Simulation summary

* Ag$_3$Au$_3$In$_5$Pd [No. 156]: DFT-r2SCAN formation energy -0.09 eV/atom
* carbon dioxide-III: DFT (LDA) (remark: doubtful: it includes the strain energy of another functional's geometry) formation energy -1.40 eV/atom
* Al$_2$SSn [No. 122]: DFT-PBEsol formation energy -0.27 eV/atom
* Co$_2$Lu$_2$Mg$_3$Y$_2$ [No. 12], C2/m ordering, 42% unlike pairs: r2SCAN+rVV10 (remark: doubtful: it includes the strain energy of another functional's geometry) formation energy -0.08 eV/atom
* Al$_3$Au$_4$La [No. 123]: DFT-HSE06 formation energy -0.57 eV/atom
* CdLa$_2$S$_4$ [No. 227]: revTPSS formation energy -1.65 eV/atom
* Hf6MoSi [Pm-3]: DFT (LDA) formation energy -0.10 eV/atom
* CoSe$_2$Zn [No. 115]: rVV10 (remark: not the ground state) formation energy -0.15 eV/atom
* AgTiZn$_6$ [No. 123]: PET-MAD-S 1.6 (machine-learned potential) formation energy -0.13 eV/atom
* CaCu$_4$MgSb$_4$Sr$_2$ [No. 12]: BEEF-vdW (remark: doubtful: it includes the strain energy of another functional's geometry) formation energy -0.54 eV/atom
* BaCuS$_3$Y [No. 63]: DFT-PBEsol formation energy -1.79 eV/atom
* GeHfO$_8$Si$_2$ [No. 143]: DFT-r2SCAN formation energy -2.82 eV/atom
* Ba$_3$O$_3$S$_4$V$_2$ [No. 173]: DFT-r2SCAN formation energy -2.43 eV/atom
* IrCo11 [P-62m]: BEEF-vdW formation energy 0.01 eV/atom
* MoW7 [P4/mmm]: DFT-HSE06 (remark: doubtful: it includes the strain energy of another functional's geometry) formation energy 0.00 eV/atom
* Ca$_3$PdPt$_2$Sr [No. 160], R3m ordering, 25% unlike pairs: PET-OMat-S (machine-learned potential) formation energy -0.75 eV/atom
* Au$_9$Hf$_2$Mn [No. 123]: optPBE-vdW formation energy -0.16 eV/atom
* CoRh$_7$ [No. 139]: MACE-MPA-0 (machine-learned potential) formation energy 0.03 eV/atom
* CaHgSn [P63/mmc]: SevenNet-0 (machine-learned potential) (remark: doubtful: it relaxed to a cell whose proportions differ from the given one's by over 8%) formation energy -0.49 eV/atom
* Bi$_2$Hf$_6$Zn [No. 189]: DFT (LDA) (remark: doubtful: it includes the strain energy of another functional's geometry) formation energy -0.21 eV/atom
* CsCl-type yttrium(III) phosphide: PET-OMat-S (machine-learned potential) formation energy -1.09 eV/atom; vs experiment: YP (NaCl type, Fm-3m): formation enthalpy = -73.7 kcal/mol
* MoRh$_6$Sn [No. 123]: DFT-r2SCAN formation energy -0.30 eV/atom
* S$_6$SnTaTi [No. 8]: rVV10 formation energy -1.01 eV/atom
* Hf2Ga3Si [Fddd]: DFT-PBEsol formation energy -0.33 eV/atom